Simulation summary

Formula	Case	Functional	Remark	Ge 2p core-electron binding energy shift (ΔCEBE) relative to the pristine lattice [eV]
Ge	complex of a S substitutional and a single vacancy, at the measured lattice, charge 0, atom: Ge with 3 Ge at 2.49 to 2.50 Å, 2.0 Å from the defect	PBEsol ΔSCF on r²SCAN geometries	such values missed their lab check; the ground state's spin is unsure; one k-point can split like atoms by about 0.3 eV	-0.69